Compound  System  Method  Remark  Result
p(2×2) buckled-dimer reconstruction of clean Si(100)  band of the rock of CH3 bonded to N (the 3rd highest in wavenumber of 3 such; 2 modes per cell) at the reacting site after the step SiMe3(NMe2) → SiMe3* + NMe2*, supercell cross-section 1.2 nm²  DFT (PBEsol)  not checked against measurements; the product may have lower forms; rough, from few k-points  infrared intensity (per cell, summed over both in-plane directions) 16 km/mol
amorphous SiO$_2$ with 4.1 OH/nm²  band of the antisymmetric Si-O stretch of O bonded to two Si (mixed with the antisymmetric N-C stretch of CH3 bonded to N; rock of CH3 bonded to N; one mode per cell) at the reacting site after the step O-H* + SiMe2(NMe2)2 → O-SiMe(NMe2)2* + CH4, supercell cross-section 1.5 nm²  rev-vdW-DF2  not checked against measurements; one small patch, and a learned potential made the glass; the product may have lower forms  infrared intensity (per cell, field normal to the surface) 200 km/mol